Computed values

Eu₄CmS₅ [#139] / r2SCAN meta-GGA / V/N 25 Å³/atom
yttrium tantalum iridium antimonide YTaIr₂Sb₂ [#31] / HSE06 hybrid DFT / calculated Eg (direct) 1.74 eV / calculated band gap in the presence of spin-orbit coupling 1.25 eV / calculated Eg^dir (with SOC) 1.58 eV
Y8SbAs3Te4 [R-3m] / r2SCAN+rVV10 / shear modulus G 44.7 GPa / Young's modulus (Y) 111 GPa / Poisson's ratio 0.24 / density ρ 5.95 g/cm3 / bulk modulus of elasticity 71.8 GPa / universal anisotropy factor AU 1.1
intermetallic LaNiIn₄ [#51] / r2SCAN meta-GGA / orbital-resolved DOS at EF for La 5d (eV⁻¹ per La atom) 1.09 / orbital-resolved DOS at EF for La 4f (eV⁻¹ per La atom) 0.15 / orbital-resolved DOS at EF for Ni 3d (eV⁻¹ per Ni atom) 0.73 / orbital-resolved DOS at EF for In 5s (eV⁻¹ per In atom) 0.13 / orbital-resolved DOS at EF for In 5p (eV⁻¹ per In atom) 0.25
HfZrGa2 [I41md] / r2SCAN meta-GGA / average imaginary part of the interband relative permittivity (800–2500 nm) 29
intermetallic CaScAg₂ [#123] / r2SCAN meta-GGA / maximum ρλ over the transport axes 11.9 ×10⁻¹⁶ Ω m²
Ca2AgOsO6 [R3] / r2SCAN meta-GGA / total magnetic moment per atom 0.1 Bohr magnetons per atom
scandium iridium silicide Sc₂Ir₁₂Si₇ [#174] / r2SCAN meta-GGA / Im ε_inter at ħω = 3 eV 16 / Im ε_inter at ħω = 5 eV 9.0
C15 LaMg2 [Fd-3m] / r2SCAN meta-GGA / enthalpy of formation -0.1 eV per atom
K2AgPuCl8 [P-1] / r2SCAN+U / total magnetic moment per atom 0.0 Bohr magnetons per atom
C₁₂H₂₈BrN [#82] / r2SCAN+rVV10 / energy separation between the two highest valence bands 0.00 eV
AsCl3 [P212121] / r2SCAN+rVV10 / enthalpy of formation -0.9 eV per atom
intermetallic ZrCoPtIn [#216] / r2SCAN meta-GGA / unscreened Drude plasma energy 2.83 eV / ħω of the lowest plasmon 13.90 eV / solar energy absorption of an opaque layer 52 % / visible light transmission (VLT) through a 10 nm film 22 % / average imaginary part of the interband relative permittivity (800–2500 nm) 16
ruthenium aluminum germanide Ru₃AlGe₂ [#65] / r2SCAN meta-GGA / plasma frequency 5.82 eV / r.m.s. Fermi speed 8.51 ×10⁵ m/s / ρ0λ product 13.0 ×10⁻¹⁶ Ω m² / lowest plasma frequency ωp 5.01 eV / maximum Drude plasma frequency 6.28 eV / ρ0λ along the best axis 11.5 ×10⁻¹⁶ Ω m²
Sc6PtAl5 [Cmmm] / r2SCAN meta-GGA / mean Sc Bader volume 12.0 Å³ / mean Pt Bader volume 30.7 Å³ / mean Al Bader volume 24.9 Å³
Rb2Li2ThTe4 [C2/m] / r2SCAN+rVV10 / bulk/shear modulus ratio 1.74 / longitudinal sound velocity 2.97 km s⁻¹ / shear sound velocity 1.69 km s⁻¹ / average sound velocity 1.88 km s⁻¹ / Debye temperature 173 K / glass limit of κ_lat 0.34 W m-1 K-1